First-principles data

NiTe (nickel(II) telluride) (space group R3̄m), uniaxial [11̄00] strain of +1% by r2SCAN+D3(BJ) => computed bandgap energy 0.00 eV
ordered Au₂Sn₀.₅Si₀.₅Bi₂ (space group Pm), biaxially strained by -0.75% in the (001) plane by r2SCAN => computed bandgap energy 0.00 eV